First-principles data

| Crystal | Space group | Case | measured | Functional | Calculated Eg [eV] |
|---|---|---|---|---|---|
| YZrZn2 | #225 | - | - | PBEsol+SOC | 0.0 |
| ordered Pb2HgSeTe0.5S1.5 | #5 | lattice fixed to that of Cd4Hg2Se2TeS3 | - | r2SCAN | 0.0 |
| PtNi3Al4 | #65 | - | - | r2SCAN | 0.0 |
| Sr2PtAl | R3m | +1% uniaxial strain along [11-20] | - | HISS | 0.0 |
| spinel Ni2GeO4 | - | +2% biaxial strain parallel to (001), zero out-of-plane strain | - | HSE06 | 3.6 |
| PbSi3C3Sn | #6 | - | - | r2SCAN+rVV10 | 0.0 |
| Na4Br3I | I-42m | - | - | B1WC | 5.0 |
| MgSnO3 | #12 | - | MgSnO3 (phase not stated): optical gap = 3.38 eV (film, direct allowed, spray-deposited from 1:1 Mg:Sn solution, annealed at 500 C, Tauc plot) | GW (G0W0@r2SCAN) | 4.4 |
| YTiHfIr2 | #119 | lattice fixed to that of YTiNbIr2 | - | PBEsol+SOC | 0.0 |
| ordered AuAlS0.5Te0.5Se | #5 | - | - | DD-r2SCANH | 2.3 |
| Pd2RhAl3 | #164 | - | - | HSE06 | 0.0 |
| La2Se2S | R-3m | - | - | SCAN+rVV10 | 2.3 |